First-principles data

According to ωB97M-V//ωB97X-D3(BJ), the breakup of a free Si(SiH₃) molecule into atomic silicon and SiH₃⁻ on electron capture (remark: not checked against measurements) has a thermodynamic threshold energy at 0 K of 1.09 eV.